Simulation summary

Task: estimate the DD-r²SCANH with spin-orbit coupling result for monoclinic AgBr6CuHgZn [C2, monoclinic].
Answer: DD-r²SCANH direct–fundamental gap difference E_g,dir − E_g 0.11 eV